We ran PBEsol on HSE06 geometries on a nitrogen interstitial neighboring tin at the hafnium position (N_i–Sn_Hf) in monoclinic hafnium(IV) oxide (charge 0, spin 1/2, about C1 symmetry, nucleus: Hf with 7 O at 2.10 to 2.26 Å and 1 N at 2.25 Å, 2.25 Å from the atom with the most spin) (remark: the isotropic part lacks core polarization) and found that its Hf-177 isotropic HFCC is -9.18 MHz and its ¹⁷⁷Hf dipolar HFC A_dip (A∥ = A_iso + 2A_dip) is 1.96 MHz.